First-principles data

tetragonal LaRhAsO (P4/nmm), lead-on-arsenic substitution, site fraction 1/8 by r2SCAN+SOC → density of states within about 0.4 eV of the Fermi level 0.397 states/eV per atom
trigonal Au₃Ag₅In₄ (P3m1), neutral silver vacancy (next to 9 Ag and 3 In), 48-atom supercell by r2SCAN+D3(BJ)-ATM → density of states within about 0.4 eV of the Fermi level 0.282 states/eV per atom
tetragonal Zr₅Ni₄Al (P4/m), niobium-on-zirconium substitution (4-fold site), site fraction 1/15 by r2SCAN+rVV10 → density of states within about 0.4 eV of the Fermi level 0.731 states/eV per atom
Ti2MnFe (Fm-3m), neutral Ti vacancy, 32-atom cell by r2SCAN+rVV10 (remark: doubtful) → density of states within about 0.4 eV of the Fermi level 0.671 states/eV per atom, spin polarisation near the Fermi level -13.81 %, net spin moment of the cell 16.12 μB, largest spin moment on one atom 3.160 μB
orthorhombic Ti₄NiAgAl₆ (Imm2), neutral aluminum vacancy (site 2 of 6), 24-atom supercell by r²SCAN (remark: doubtful) → density of states within about 0.4 eV of the Fermi level 0.596 states/eV per atom, net spin moment of the cell 4.513 μB
5H-CaAlSi (P-6m2), Ge substituting for Si (site 3 of 3), 1 in 20 by HISS → density of states within about 0.4 eV of the Fermi level 0.238 states/eV per atom
Ag12AlSn3 (P4/mmm), Au substituting for Ag (site 1 of 5), 4.17% Au by v2-sregTM → density of states within about 0.4 eV of the Fermi level 0.301 states/eV per atom
trigonal La₂Fe₃ (P-3m1), molybdenum-on-iron substitution (6-fold site), site fraction 1/18 by GGA-PBEsol → density of states within about 0.4 eV of the Fermi level 1.266 states/eV per atom, spin polarisation near the Fermi level -0.70 %, net spin moment of the cell 20.46 μB, largest spin moment on one atom 1.693 μB
Ag3GaBi3S8 (R-3m), neutral Ag-on-S antisite (6-fold site), 30-atom cell by HSE → density of states within about 0.4 eV of the Fermi level 0.181 states/eV per atom
trigonal ordered Sn₀.₅Ge₀.₄₃₇₅Si₀.₀₆₂₅ (P3m1) by GGA-PBEsol (remark: doubtful) → density of states within about 0.4 eV of the Fermi level 0.167 states/eV per atom
trigonal Pt₃Pd₃Ge₂Si (P3) by GGA-PBEsol → density of states within about 0.4 eV of the Fermi level 0.207 states/eV per atom
rhombohedral Fe₅Co₃ (R-3m) by GGA-PBEsol → density of states within about 0.4 eV of the Fermi level 0.683 states/eV per atom, spin polarisation near the Fermi level -34.24 %, largest spin moment on one atom 2.740 μB
orthorhombic ZrNb₂MoS₈ (Imm2), neutral sulfur vacancy (site 4 of 4), 24-atom supercell by optB88-vdW → density of states within about 0.4 eV of the Fermi level 0.601 states/eV per atom
cubic NaReF₆ (Fm-3m), tungsten-on-rhenium substitution, site fraction 1/4 by optB88-vdW → density of states within about 0.4 eV of the Fermi level 0.582 states/eV per atom, spin polarisation near the Fermi level 64.50 %, net spin moment of the cell 6.443 μB, largest spin moment on one atom 1.523 μB
Mg4PdAg2 (R-3m), Pt substituting for Ag, 1 in 8 by HSEsol → density of states within about 0.4 eV of the Fermi level 0.290 states/eV per atom
cubic ScNi₄Zn (F-43m) by AM05 → density of states within about 0.4 eV of the Fermi level 0.778 states/eV per atom
hexagonal Zr₂Fe₃Ge (P6₃/mmc), aluminum-on-germanium substitution, site fraction 1/6 by WC → density of states within about 0.4 eV of the Fermi level 0.680 states/eV per atom, spin polarisation near the Fermi level -5.33 %, net spin moment of the cell 24.2 μB, largest spin moment on one atom 1.696 μB
monoclinic Ta₃W₃S₆SbTe₅ (Cm), dopants far apart by MS1 → density of states within about 0.4 eV of the Fermi level 0.498 states/eV per atom
hexagonal MgYAu₂ (P6₃/mmc), lead-on-magnesium substitution, site fraction 1/8 by HSE → density of states within about 0.4 eV of the Fermi level 0.436 states/eV per atom
La2Pt4AlGe3 (P-4m2), neutral Pt-on-Ge antisite (4-fold site), 30-atom cell by GGA-PBEsol → density of states within about 0.4 eV of the Fermi level 0.572 states/eV per atom
MoCu3Se4 (P-43m), neutral Se-on-Mo antisite, 32-atom cell by vdW-DF-cx → density of states within about 0.4 eV of the Fermi level 0.631 states/eV per atom
LaPdZnGe2 (I-4m2), Ga substituting for Zn, 1 in 5 by GGA-PBEsol → density of states within about 0.4 eV of the Fermi level 0.248 states/eV per atom
θ-Al₂Cu, niobium-on-copper substitution, with 12.5% niobium by GGA-PBEsol → density of states within about 0.4 eV of the Fermi level 0.392 states/eV per atom
triclinic Ca₅Pt₂ (P-1), scandium-on-calcium substitution (10-fold site), site fraction 1/20 by vdW-DF3-opt2 → density of states within about 0.4 eV of the Fermi level 0.610 states/eV per atom
CoSi4 (I4/mmm), In substituting for Si, 1 in 20 by BEEF-vdW → density of states within about 0.4 eV of the Fermi level 0.303 states/eV per atom
monoclinic Sr₃Pt₈Zn (Cm) by GGA-PBEsol → density of states within about 0.4 eV of the Fermi level 0.468 states/eV per atom
rhombohedral Ba₄Ag₂Ga (R-3m), lead-on-silver substitution, site fraction 1/8 by LDA → density of states within about 0.4 eV of the Fermi level 0.755 states/eV per atom
orthorhombic VRh₂Pt (Ama2), neutral rhodium vacancy (next to 4 Pt, 4 Rh and 4 V), 32-atom supercell by r²SCAN → density of states within about 0.4 eV of the Fermi level 0.795 states/eV per atom
tetragonal ScPt₂Ag (I4/mmm), neutral silver-on-platinum antisite, 32-atom supercell by r2SCAN+rVV10 → density of states within about 0.4 eV of the Fermi level 0.322 states/eV per atom
BaLa2Se3 (P-3m1), Te substituting for Se (next to 3 Ba and 3 La), 1 in 12 by MS-PBEl → density of states within about 0.4 eV of the Fermi level 0.444 states/eV per atom
tetragonal LaIrAl₆ (P4/mmm) by GGA-PBEsol → density of states within about 0.4 eV of the Fermi level 0.329 states/eV per atom
rhombohedral Sc₈CS₄ (R-3m), neutral sulfur vacancy (site 2 of 2), 26-atom supercell by GGA-PBEsol → density of states within about 0.4 eV of the Fermi level 0.673 states/eV per atom